Computed values

HSE06 predicts that the (010) surface plane of ZnSeO$_{3}$ in Pbca (O-terminated, with ZnO beneath, from the bulk band edges) has an IP of 7.81 eV.
r²SCAN predicts that the (010) surface plane of Ga$_{2}$GeO$_{4}$ in Ama2 (Ge-terminated, with 2 O beneath, from the bulk band edges) has an IP of 6.75 eV.
r²SCAN gives the (010) surface of Ag2PdSnF8 in P-1 (ending in Ag over F, from the bulk band edges) an IP of 6.61 eV.
r²SCAN predicts that the (101) surface plane of Nb$_{2}$RuPtSn$_{2}$ in I$\bar{4}$2d (Pt-terminated, with NbSn and Ru beneath, from the bulk band edges) has an IP of 4.77 eV.
HSE06 gives the (001) surface plane of juangodoyite Na$_{2}$Cu(CO$_{3}$)$_{2}$ (NaO-terminated, with CO beneath, from the bulk band edges) an IP of 7.05 eV.
HSE06 predicts that the (10$\bar{1}$1) surface plane of SrCoRuO$_{6}$ in P312 (terminated by half a layer of O, with 2 O and Ru beneath, from the bulk band edges) has an IP of 7.21 eV.
HSE06 predicts that the (120) surface plane of wurtzite-stannite Cu$_{2}$HgSiS$_{4}$ (Si-terminated, with CuS beneath, from the bulk band edges) has an IP of 6.01 eV.
HSE06 gives the (010) surface plane of InMoO$_{4}$ in Cmmm (O-terminated, with InMoO$_{2}$ beneath, from the bulk band edges) an IP of 6.45 eV.
r2SCAN+rVV10 gives the (100) surface plane of ordered ZnTe$_{0.8}$S$_{0.2}$ in Imm2 (Zn$_{5}$Te$_{4}$S-terminated, with Zn$_{5}$Te$_{4}$S beneath, from the bulk band edges) an IP of 5.28 eV.
HSE06 gives the (010) surface of AuSbTe in C2/c (ending in AuSb over Te, from the bulk band edges) an IP of 4.90 eV.
HSE06 predicts that the (10-10) surface of Mg4CdS5 in P3m1 (ending in Mg5S5 over Mg3Cd2S5, from the bulk band edges) has an IP of 6.65 eV.
r2SCAN+rVV10 gives the (001) surface plane of C$_{12}$H$_{12}$Cl$_{4}$Cu$_{2}$N$_{6}$ in C2/c (H-terminated, with CH, H (out of CuH), C (out of C$_{2}$H), C, Cl, N, C, CH (out of C$_{2}$H), Cu (out of CuH), C and NH$_{2}$Cl beneath, from the bulk band edges) an IP of 5.16 eV.
HSE06 predicts that the (0001) surface plane of NiInGaF$_{6}$ in P312 (terminated by half a layer of In, with 3 F beneath, from the bulk band edges) has an IP of 6.47 eV.
r²SCAN gives the (110) surface plane of ordered Mg$_{0.25}$Cd$_{0.25}$Zn$_{0.5}$O in I$\bar{4}$2m (MgCdO$_{2}$-terminated, with O beneath, from the bulk band edges) an IP of 5.34 eV.
HSE06 predicts that the (11-20) surface of Bi6TeO12 in R-3 (ending in Bi over O and O, from the bulk band edges) has an IP of 5.58 eV.
r²SCAN predicts that the (11-20) surface of 33R-SiC in R3m (ending in SiC over SiC, from the bulk band edges) has an IP of 6.11 eV. As measured, SiC (cubic, F-43m) has an ionisation energy of 7 eV (photoemission threshold).
r²SCAN predicts that the (001) surface plane of LaAgTiO$_{4}$ in P4/nmm (Ag-terminated, with O beneath, from the bulk band edges) has an IP of 5.69 eV.
r²SCAN gives the (001) surface plane of double perovskite LiLa$_{2}$ReO$_{6}$ (La$_{2}$O$_{2}$-terminated, with 2 O beneath, from the bulk band edges) an IP of 2.39 eV.
r²SCAN gives the (100) surface of TiSi2O6 in C2/c (ending in O over Ti, from the bulk band edges) an IP of 8.39 eV.
HSE06 gives the (110) surface of MgZn3O4 in Pmn21 (ending in ZnO over ZnO, ZnO and MgO, from the bulk band edges) an IP of 7.27 eV.
r2SCAN+rVV10 predicts that the (11$\bar{2}$) surface plane of (H$_{3}$O)$_{2}$ZrF$_{6}$ in C2/c (F-terminated, with H beneath, from the bulk band edges) has an IP of 9.70 eV.
r²SCAN gives the (001) surface plane of orthorhombic CaSiN$_{2}$ (N-terminated, with CaSi, N, N, CaSi, N, N and CaSi beneath, from the bulk band edges) an IP of 4.64 eV.
r²SCAN predicts that the (21$\bar{3}$0) surface plane of stillwellite-type BaBPO$_{5}$ (terminated by O (out of BO$_{2}$), with BaPO$_{2}$ (out of Ba$_{2}$BP$_{2}$O$_{2}$), O, half a layer of O, BaP, BO (out of BO$_{2}$), O, 2 O (out of 3 O), O, BO$_{2}$, BaBPO$_{2}$ (out of Ba$_{2}$BP$_{2}$O$_{2}$), O, half a layer of O and BaP beneath, from the bulk band edges) has an IP of 7.21 eV.
HSE06 predicts that the (001) surface plane of RhPS in Pca2$_{1}$ (P-terminated, with Rh beneath, from the bulk band edges) has an IP of 6.68 eV.